DFT results

[PET-MAD-S 1.6 (machine-learned potential)] ZrO2 (P42/nmc): κl,avg (300 K) = 4.826 W/mK, κL (⊥ c, 300 K) = 5.274 W/mK, phonon thermal conductivity along the c-axis at room temperature = 3.932 W/mK, mean phonon thermal conductivity κph at room temperature, excluding phonon-isotope scattering = 4.841 W/mK; vs experimental value: thermal conductivity 2.3 W/(m K) (TZP ceramic), thermal conductivity 2.5 W/(m K) (tetragonal, ceramic, 293 K, Y2O3-stabilised (Y-TZP))
[HSE03] NiMg2O3 (P-3m1): largest local magnetic moment (spin contribution) = 1.728 Bohr magnetons
[HISS] Zn2Li2Ca3P4 (P-3m1): theoretical E_gap = 1.9 eV
[r2SCAN+SOC] GaBa2Si3 (Pmm2): atomic volume = 26 Å³ per atom